First-principles data

m-hafnium dioxide, Ta–N complex (Ta_{Hf}–N_{O}), charge +1, spin 1/2, on the O site with 3 Hf at a mean 2.08 Å, about C1 symmetry, nucleus: O with 3 Hf at 2.05 to 2.13 Å, 2.79 Å from the atom with the most spin / r²SCAN on HSE06 geometries (remark: this charge is never the stable one) / net spin on the atom (in its Voronoi cell): 0.029 electrons